Computed values

compound; space group; theory; mixing energy relative to BiSb3SeTe5 and BiSb3STe5 in the R3m structure [meV/atom]
Bi2Sb6SeSTe10; Pm; PBE+D3(BJ); 1.197